Ga2BSb3 (space group Imm2) by HISS → calculated band-gap energy 0.81 eV